When F6HgTl (No. 2) is calculated with r2SCAN+rVV10, the electron band mass is 11.00 m_0.

We ran r2SCAN+U+rVV10 on Cl6KMn2Na (No. 15) and found that its electron band mass is 0.63 m_0.

When InMgP2Rb (No. 12) is calculated with r2SCAN+rVV10, the electron band mass is 0.22 m_0.

When ClIMg (No. 12) is calculated with r2SCAN+rVV10, the electron band mass is 0.54 m_0.

We ran r2SCAN+U on Ba2CeUO6 (C2/m) and found that its electron band mass is 2.50 m_0.

We ran r2SCAN+rVV10 on Br4CsNbS (No. 5) and found that its electron band mass is 2.00 m_0.

When GeO3Tl2 (No. 36) is calculated with r2SCAN+rVV10, the electron band mass is 0.35 m_0.

We ran r2SCAN+rVV10 on Rb3Sc2SmTe6 (No. 12) and found that its electron band mass is 0.65 m_0.

We ran r2SCAN+rVV10 on ClCs3F2 (No. 164) and found that its electron band mass is 0.47 m_0.

We ran r2SCAN+rVV10 on Cl6InMgNa (No. 163) and found that its electron band mass is 0.86 m_0.

We ran r2SCAN+rVV10 on La3N2Br3 (Cmcm) and found that its electron band mass is 1.20 m_0.

When Ca2ZrWO6 (P21/c) is calculated with r2SCAN+U, the electron band mass is 3.00 m_0.

When F4GeK2 (No. 63) is calculated with r2SCAN, the electron band mass is 0.92 m_0.

We ran r2SCAN on Bi4O12Ti3 (No. 9) and found that its electron band mass is 1.40 m_0.

When Cl2NbS4Tl5 (No. 38) is calculated with r2SCAN+rVV10, the electron band mass is 1.50 m_0.

We ran r2SCAN+rVV10 on C10H18N2O6 (No. 4) and found that its electron band mass is 17.00 m_0.

When C12H19N5O2 (No. 2) is calculated with r2SCAN+rVV10, the electron band mass is 5.90 m_0.

We ran r2SCAN on monoclinic B4LaO12Sc3 (No. 15) and found that its electron band mass is 41.00 m_0.

We ran r2SCAN on InO3Rh (No. 62) and found that its electron band mass is 0.68 m_0.

When C12H12N10O10S2Zn (P-1) is calculated with r2SCAN+rVV10, the electron band mass is 5.10 m_0.

When B5KO9Pb (No. 14) is calculated with r2SCAN, the electron band mass is 2.00 m_0.

We ran r2SCAN+rVV10 on P4S10 (P-1) and found that its electron band mass is 2.50 m_0.

We ran r2SCAN+rVV10 on ErRbSnTe3 (No. 11) and found that its electron band mass is 0.36 m_0.

We ran r2SCAN on ErIK2O6 (No. 166) and found that its electron band mass is 0.84 m_0.